Simulation summary

r2SCAN predicts that a Zn atom (bonded to 5 O; to 4 O without the defect; 3.16 Å from the defect) at interstitial H (charge -1; as a hydroxyl; nearest metals Ga at 2.2 Å, Ga at 2.5 Å, Ga at 2.7 Å, Zn at 2.8 Å and In at 3.0 Å) in amorphous InGaZnO4 (remark: not checked against measurements; a learned potential made the glass; metals trap two of the electrons, and in HSE06 such forms are almost never as stable as charge +1; includes a lasting rearrangement of the glass; without the cell's charged background, about 0.2 eV higher per unit of positive charge; with the core hole its sign may differ) has a Zn 1s binding energy shift without final-state effects, relative to the Zn average in the defect-free film of -0.80 eV and a ΔEB(Zn 1s, initial state) with respect to the same site in the defect-free cell of -0.29 eV.